Relaxed structures from a DFT study of the gas-phase ligand exchange SnCl2 + In(CH3)3 → Sn(CH3)Cl + In(CH3)2Cl

They can include metastable forms and fragments. Learned potentials proposed many of the starting structures.

The products' complex (3 C, 2 Cl, 9 H, 1 In and 1 Sn atoms, singlet), relaxed in ωB97X-D3(BJ):
16
pbc="F F F"
Sn 0.186 1.862 2.127
Cl 1.565 1.491 -0.025
Cl -1.805 0.849 0.83
In -0.291 0.082 -1.086
C 0.222 -1.916 -0.582
H 0.173 -2.58 -1.457
H 1.244 -1.939 -0.177
H -0.471 -2.29 0.186
C 0.741 -0.103 2.847
H 0.672 -0.864 2.057
H 1.777 -0.083 3.226
H 0.076 -0.398 3.676
C -0.936 1.303 -2.694
H -0.211 1.278 -3.522
H -1.028 2.337 -2.333
H -1.914 0.97 -3.073

The reactants' complex (3 C, 2 Cl, 9 H, 1 In and 1 Sn atoms, singlet), relaxed in ωB97X-D3(BJ):
16
pbc="F F F"
Sn 1.993 -1.129 -0.43
Cl 3.737 0.339 0.14
Cl 2.614 -2.955 0.901
In -0.591 0.236 -0.275
C 0.01 2.12 -1.095
H 1.084 2.289 -0.921
H -0.191 2.178 -2.174
H -0.546 2.931 -0.599
C 0.345 -0.247 1.691
H -0.337 0.383 2.292
H 1.358 0.099 1.952
H 0.216 -1.286 2.025
C -2.199 -1.066 -0.809
H -3.141 -0.69 -0.379
H -2.325 -1.12 -1.9
H -2.026 -2.081 -0.42
